DFT results

compound & space group & case & method & remark & result \\
\hline
baddeleyite-type HfO2 & - & H(i)-Al(Hf), net magnetization 1 μB (q = -1), 0 μB (q = -2), metastable geometry for q = -1 & DFT (r2SCAN) & one charge is never the lowest (negative U); it has rearranged away from the named sites; one vibration describes it poorly; the host also self-traps holes; such barriers missed their lab check, and real ones can be far lower & non-radiative hole-capture barrier by Marcus theory, starting from charge state -2 0.02 eV \\
diamond cubic Si & Fd-3m & C(Si)-Au(Si), total magnetic moment 0 μB for q = +1 and 1 μB for q = 0 & HISS & such barriers missed their lab check, and real ones can be far lower & Marcus barrier for conduction-band electron capture by the +1 charge state 1.82 eV; ΔE_b for hole capture, q = 0 (classical, from potential energy curves along the configuration coordinate) 0.15 eV; non-radiative hole-capture barrier by Marcus theory, starting from charge state 0 0.10 eV \\
w-AlN & - & point defect Si(N), total magnetic moment 1 μB for q = +4 and 2 μB for q = +3 & DFT (r2SCAN) & it has rearranged away from the named sites; one charge is never the lowest (negative U); a lower electronic state was found; an unsure charge correction; one vibration describes it poorly; such barriers missed their lab check, and real ones can be far lower & Marcus barrier for conduction-band electron capture by the +4 charge state 1.42 eV; ΔE_b for hole capture, q = +3 (classical, from potential energy curves along the configuration coordinate) 0.22 eV; non-radiative hole-capture barrier by Marcus theory, starting from charge state +3 0.20 eV \\
wurtzite GaN & P6_3mc & point defect Ga(N), total magnetic moment 0 μB for q = +4 and 1 μB for q = +3 & DD-r2SCAN & one charge is never the lowest (negative U); such barriers missed their lab check, and real ones can be far lower & Marcus barrier for conduction-band electron capture by the +4 charge state 1.12 eV; ΔE_b for hole capture, q = +3 (classical, from potential energy curves along the configuration coordinate) 0.10 eV; non-radiative hole-capture barrier by Marcus theory, starting from charge state +3 0.07 eV \\
zinc-blende GaAs & - & point defect Re(Ga), total magnetic moment 1 μB for q = +1 and 0 μB for q = 0 & HISS & such barriers missed their lab check, and real ones can be far lower & non-radiative hole-capture barrier by Marcus theory, starting from charge state 0 0.28 eV \\
β-Ga2O3 & C2/m & vacancy of Ga, on the Ga site with 4 O neighbours at a mean 1.84 Å, net spin 2 μB at charge +1 and 1 μB at charge 0 & hybrid DFT (HSE06) & the same atoms are lower as another defect; one charge is never the lowest (negative U); the host also self-traps holes; such barriers missed their lab check, and real ones can be far lower & non-radiative hole-capture barrier by Marcus theory, starting from charge state 0 0.02 eV \\
beta-Si3N4 & P63/m & interstitial Si, net spin 1 μB at charge +3 and 0 μB at charge +2, in a metastable form at charge +2 & DFT (r2SCAN) & one charge would lose its carrier to a band; from an extrapolated curve; such barriers missed their lab check, and real ones can be far lower & non-radiative hole-capture barrier by Marcus theory, starting from charge state +2 0.40 eV \\
C & Fd-3m & Os on C's site, net spin 0 μB at charge 0 and 1 μB at charge -1 & HISS & such barriers missed their lab check, and real ones can be far lower & Marcus barrier for conduction-band electron capture by the 0 charge state 0.02 eV \\
alpha-quartz SiO2 & - & point defect As(O), total magnetic moment 0 μB for q = +1 and 1 μB for q = 0 & DD-r2SCAN & the spin is unsure; a lower electronic state was found; a lower state was found; such barriers missed their lab check, and real ones can be far lower & non-radiative hole-capture barrier by Marcus theory, starting from charge state 0 2.06 eV \\
4H-SiC & - & point defect Ag(Si), h configuration on the Si sublattice, M(q = -1) = 2 μ_B, M(q = -2) = 1 μ_B & HISS & the spin is unsure; such barriers missed their lab check, and real ones can be far lower & Marcus barrier for conduction-band electron capture by the -1 charge state 0.96 eV \\
zinc-blende Si0.5Ge0.5 & - & point defect V(Si), ordered compound, not a random alloy, M_tot(q = -1) = 3 μB, M_tot(q = -2) = 2 μB & DD-r2SCAN & the spin is unsure; the carrier changes its orbital on the way; such barriers missed their lab check, and real ones can be far lower & Marcus barrier for conduction-band electron capture by the -1 charge state 0.01 eV; non-radiative hole-capture barrier by Marcus theory, starting from charge state -2 0.71 eV \\
monoclinic indium gallium zinc oxide (InGaZnO4) & P2/m & point defect W(Ga), ordered cations, spin moment of 0 μB in the +3 charge state and 1 μB in the +2 charge state & HISS & such barriers missed their lab check, and real ones can be far lower & Marcus barrier for conduction-band electron capture by the +3 charge state 0.02 eV; ΔE_b for hole capture, q = +2 (classical, from potential energy curves along the configuration coordinate) 0.47 eV; non-radiative hole-capture barrier by Marcus theory, starting from charge state +2 0.41 eV \\
monoclinic ZrO2 & - & point defect Os(Zr), total magnetic moment 3 μB for q = +1 and 2 μB for q = 0 & DFT (r2SCAN) & such barriers missed their lab check, and real ones can be far lower & Marcus barrier for conduction-band electron capture by the +1 charge state 0.48 eV \\